DFT results

[HSE06] near-interface C vacancy at nitrided SiO2 on the polar faces of 4H-SiC, 6.4 Å into the 4H-SiC from interface 1, the Si face, (0001), of 4H-SiC against nitrided SiO2, at a site bonded to 4 Si (remark: one site in one model; shallow levels aren't counted): equilibrium charge state for EF = E_VBM of 4H-SiC = 2 e, q at EF = E_CBM (4H-SiC) = -2 e